Calculated properties

crystal	space group	case	theory	remark	result
AlGaSb$_{2}$	P$\bar{4}$m2, No. 115	F replacing Sb ($\mathrm{F_{Sb}}$), atomically ordered alloy	r2SCAN+rVV10	this charge state isn't settled	QTAIM charge of the F atom with the defect in the +2 charge state -0.98 e; QTAIM charge of the F atom with the defect in the 0 charge state -1.01 e; QTAIM charge of the F atom with the defect in the -2 charge state -1.00 e
interstitial F in a stack with an a-Al$_{2}$O$_{3}$ dielectric and Ru(0001) top and bottom electrodes	-	in the electrode, 3.5 Å from interface 2, 10.5×10¹³ cm⁻²	HSE06	one site in one model; run without spin	Bader charge on F -0.71 e